DFT results

1. a-HfO₂ on a-In₃GaZn₂O₈, O atom (bonded to 2 Hf at 1.97 to 2.03 Å and 1 Zn at 2.16 Å; 5.2 Å from the defect's centre; 1.3 Å into the amorphous HfO2 from the interface) at an O vacancy with added 2 H (charge +2; 0.4 Å into the amorphous In3GaZn2O8 from the interface) in a stack: HSE06 ΔSCF (remark: atoms' shifts narrowly missed their lab check; one small model of the interface) O 1s binding energy shift with respect to the same atom without the defect 0.53 eV
2. a-In-Ga-O (cation ratio In:Ga = 1:2), hydroxyl's O at interstitial H (charge -1; with two electrons trapped on metals): LAK ΔSCF on r2SCAN geometries (remark: a learned potential made the glass; without the cell's charged background, about 0.2 eV higher per unit of positive charge; some sites may ionize in a larger cell; some sites aren't minima in HSE06; most sites include a lasting rearrangement of the glass; most sites are probably less stable than at charge +1) mean O 1s binding-energy shift of the 11 sites coordinated by 1 In and 1 Ga, referenced to the mean for O in the defect-free film 0.97 eV, mean O 1s binding-energy shift of the 7 sites coordinated by 1 In and 2 Ga, referenced to the mean for O in the defect-free film 1.17 eV
3. beta-gallium sesquioxide, Ca-Li pair (CaGa–LiGa), charge -1, on the Ga site with 4 O at 1.84 to 1.87 Å and the Ga site with 6 O at 1.94 to 2.07 Å, atom: O with 1 O at 1.50 Å, 1 Li at 1.92 Å, 1 Ga at 2.01 Å and 1 Ca at 2.36 Å, 1.9 Å from the defect: HSE06 ΔSCF on r2SCAN geometries (remark: such values missed their lab check) O 1s XPS chemical shift vs. the equivalent site in the defect-free crystal 1.35 eV, O 1s XPS chemical shift vs. the mean of all oxygen sites in the defect-free crystal 1.12 eV
4. clean monoclinic HfO₂(001) surface, O atom (bonded to H and C, and to Hf of the surface; donating an H bond to O) of intact adsorbed iPrOH, 0.95 nm⁻² coverage: PBEsol ΔSCF on r2SCAN+rVV10 geometries (remark: not checked against measurements; the surface is metastable, as it has a lower form; at best metastable, as a reacted form is lower; a bond of the surface opens) O 1s XPS binding-energy shift w.r.t. O bonded to H and C in gas-phase (CH3)2CHOH 0.30 eV
5. a-SiO₂ on monolayer MoS₂, O atom (bonded to 2 Si at 1.62 Å with an angle of 129°; 5.3 Å from the defect's centre; 6.3 Å into the amorphous SiO2 from the interface) at an O vacancy (charge 0; 2.7 Å into the amorphous SiO2 from the interface) in a stack: PBEsol ΔSCF on HSE06+D3(BJ) geometries (remark: atoms' shifts narrowly missed their lab check; one small model of the interface) O 1s BE shift (reference: mean peak position inside the amorphous SiO₂, defect absent) -0.16 eV, initial-state contribution to the O 1s core-level shift relative to the mean line position inside defect-free amorphous SiO₂ -0.15 eV, final-state contribution to the O 1s core-level shift relative to the mean line inside defect-free amorphous SiO₂ -0.01 eV
6. hydroxylated hexagonal La2O3(0001), with 10.0 OH per nm², O atom (bonded to H and C, and to La of the surface; donating an H bond to O) of intact adsorbed HCOOH, coverage 0.83 per nm²: PBEsol ΔSCF on r2SCAN+rVV10 geometries (remark: its lab check passed, but had no case like this; one of several forms of this termination; the surface is metastable, as it has a lower form; the substrate's O line converged slowly; at best metastable, as a reacted form is lower; a bond of the surface opens; a little less sure, as it converged slowly) O 1s chemical shift referenced to the substrate's own O 1s line 3.63 eV
7. amorphous multicomponent oxide with In, Ga and Zn cations in a mole ratio of 10:1:1, O atom (neighbours Zn at 1.96 Å (which has 4 O), In at 2.15 Å (5 O), In at 2.27 Å (6 O), In at 2.33 Å (6 O); 2.14 Å from the defect) at an O vacancy (charge +2; the missing O was bonded to 2 In and 2 Zn; nearest metals Zn at 2.2 Å, In at 2.3 Å, In at 2.5 Å, Zn at 2.5 Å and In at 3.4 Å): LAK ΔSCF on r2SCAN geometries (remark: not checked against measurements; a learned potential made the glass; without the cell's charged background, about 0.2 eV higher per unit of positive charge) O 1s BE shift vs. mean O BE of the defect-free film -0.04 eV
8. amorphous multicomponent oxide with In, Ga and Zn cations in a mole ratio of 2:1:3, O atom (of those within 4 Å) whose 1s level changes most at an O vacancy holding one H (charge +1): HSE06 ΔSCF on r2SCAN geometries (remark: not checked against measurements; a learned potential made the glass; without the cell's charged background, about 0.2 eV higher per unit of positive charge; some sites include a lasting rearrangement of the glass) ΔE_B(O 1s) relative to the O average in the defect-free film (mean of 21 sites) 0.11 eV, minimum ΔE_B(O 1s) over 21 sites, referenced to the mean for O in the defect-free film -0.80 eV, shift in O 1s core-electron binding energy (ΔCEBE) from the O average of the film without defects, maximum of 21 sites 0.77 eV